Computed values

We ran r²SCAN shifted to the HSE06 gap+SOC on bismuth(III) chloride (space group Pnma) and found that its refractive index at 589 nm (along a) is 2.37, its refractive index at 589 nm (along b) is 2.42 and its refractive index at 589 nm (along c) is 2.32.
When C15H24N2O4 (space group P1) is calculated with r²SCAN+rVV10, the mean Bader basin volume (C) is 8.8 Å³, the mean Bader basin volume (H) is 5.6 Å³, the mean Bader basin volume (O) is 16.3 Å³ and the mean Bader basin volume (N) is 12.1 Å³.
We ran DFT-r2SCAN on CaSc6Se8 (space group Fm-3m) and found that its elastic constant (C11) is 173 GPa, its elastic constant (C12) is 26.7 GPa and its elastic constant (C44) is 38.8 GPa.
We ran DFT-r2SCAN on Sr2CaGa4 (space group Immm) and found that its absorption of a small sphere in water (400 to 700 nm) is 19 μm²/μm³ and its absorption of a small sphere in water (700 to 1350 nm) is 6.5 μm²/μm³.
We ran DFT-r2SCAN on SrCa6La (space group C2/m) (remark: metallic, and in good metals electrons carry most of the heat) and found that its bulk over shear modulus is 1.96, its longitudinal sound speed is 3.67 km/s, its transverse sound speed is 2.02 km/s, its mean sound speed is 2.25 km/s, its Debye temperature is 189 K and its minimum lattice thermal conductivity is 0.34 W/(m K).
We ran DFT-r2SCAN on BaAg2Zn2 (space group P-1) and found that its field gradient Vzz (Ba) is -2.01 ×10²¹ V/m², its field gradient's asymmetry (Ba) is 0.07, its quadrupole coupling size (Ba) is 11.5 MHz and its highest NQR line (Ba) is 5.74 MHz.
We ran DFT-r2SCAN on CaScP (space group I4/mmm) and found that its absorption of a small sphere in water (400 to 700 nm) is 8.7 μm²/μm³ and its absorption of a small sphere in water (700 to 1350 nm) is 11 μm²/μm³.
We ran DFT-r2SCAN on La2Rh2Cu (space group C2/c) and found that its electrons per atom (filled shells, La 5d) is 2.2, its band centre from the Fermi level (filled shells, La 5d) is -2.45 eV, its electrons per atom (filled shells, La 4f) is 0.2, its band centre from the Fermi level (filled shells, La 4f) is -2.04 eV, its electrons per atom (filled shells, Rh 4d) is 8.4 and its band centre from the Fermi level (filled shells, Rh 4d) is -2.40 eV.